We ran DFT (PBE) on monoclinic CoAl5 (No. 10) ((001)-plane biaxial strain: +2%) and found that its DOS near E_F (about ±0.2 eV) is 0.397 states/eV per atom, its strain-induced change in total energy is 5.062 meV atom⁻¹ and its half-trace of the in-plane stress tensor (compression negative) is 2.876 GPa.
We ran DFT (PBE) on rhombohedral Nb3Mo3CoAg (No. 146) and found that its DOS near E_F (about ±0.2 eV) is 1.144 states/eV per atom, its spin polarisation in the vicinity of the Fermi level is 10.47 % and its max. atomic spin moment m_s is 0.966 Bohr magnetons.
We ran WC on tetragonal Sr2MnS4 (No. 139) ((001)-plane biaxial strain: +3.6%) and found that its DOS near E_F (about ±0.2 eV) is 0.523 states/eV per atom, its spin polarisation in the vicinity of the Fermi level is 17.17 % and its max. atomic spin moment m_s is 3.103 Bohr magnetons.
We ran PBE+D3 on tetragonal SnO ((001)-plane biaxial strain: -1.5%) and found that its DOS near E_F (about ±0.2 eV) is 0.029 states/eV per atom, its strain-induced change in total energy is 4.213 meV atom⁻¹ and its half-trace of the in-plane stress tensor (compression negative) is -2.437 GPa.
When scheelite-type HfGeO4 (uniaxial strain ∥ [110]: +1.5%) is calculated with HSE06@PBE, the calculated energy gap is 5.8 eV.
We ran Stillinger-Weber (force field) on monoclinic Cd5HgS3Se3 (No. 8) ((001)-plane biaxial strain: +3%) and found that its average volume per atom is 27 Å³ per atom.
We ran WC on orthorhombic MgH2 (No. 62) and found that its energy relative to the rutile phase is 35.25 meV atom⁻¹.
We ran PET-OMat-S (machine-learned potential) on monoclinic CoAuTe4 (No. 14) and found that its frequency of the lowest Γ-point optical mode (negative values denote imaginary frequencies) is 29.59 cm⁻¹.
We ran MACE-MPA-0 (machine-learned potential) on fluorite-type BaF2 ((110)-plane biaxial strain: -1%) and found that its strain-induced change in total energy is 1.158 meV atom⁻¹ and its half-trace of the in-plane stress tensor (compression negative) is -0.893 GPa.
We ran DFT (r2SCAN) on tetragonal Nb3RuCN2 (No. 107) and found that its lattice parameter along the a axis is 4.385 Å, its c is 8.579 Å, its mass density is 8.454 g/cc, its mean nearest-neighbor separation is 2.151 Å, its minimum first-shell coordination distance d_min of N is 2.125 Å and its d_max from N to its first coordination shell is 2.198 Å.
When cubic Ba2BiTaS6 (No. 225) is calculated with MACE-MPA-0 (machine-learned potential) (remark: without LO-TO splitting), the maximum zone-center phonon frequency (no LO-TO splitting) is 400 cm⁻¹.
When a two-dimensional (2D) nanosheet of ordered Sn0.5Ge0.5STe0.5Se0.5 is calculated with PBE+rVV10L, the electron work function is 5.2 eV.